We ran DFT (PBEsol) on Ni7Al [I4/mmm] and found that its total magnetic moment per atom is 0.32 μ_B/atom. We ran r2SCAN+U on KNiSbO4 [Cm] and found that its total magnetic moment per atom is 0.00 μ_B/atom. We ran HSE06+D3 on SmRuH4 (samarium ruthenium hydride) [#63] (remark: 4f moments left out) and found that its total magnetic moment per atom is 0.00 μ_B/atom. We ran HSE06 hybrid DFT on BaPb3O4 [P-62c] and found that its total magnetic moment per atom is 0.00 μ_B/atom.